DFT results

According to HSE06@PBE, tetragonal CdSn3O4 (cadmium tin oxide) (P4mm, no. 99) has a calculated smallest direct gap of 1.807 eV.

At the PBE+D3(BJ) level, LiBiNF (R3m) shows an electron effective mass of 0.66 m_e.

At the MACE-MPA-0 (machine-learned potential) level, orthorhombic Li2ZnSnS4 (lithium zinc tin sulfide) (Pmn21, no. 31) shows an elastic Debye temperature of 296.0 K.

At the GGA-PBEsol level, BaPbZr2O6 (P4/mmm) (+0.8% uniaxial strain along [001]) shows a lattice constant a of 4.157 Å, a lattice constant c of 8.389 Å, a density of 7.136 g/cm³, a mean distance to the nearest neighbour of 2.254 Å, a shortest distance from Zr to its first shell of neighbours of 2.076 Å and a longest distance from Zr to its first shell of neighbours of 2.118 Å.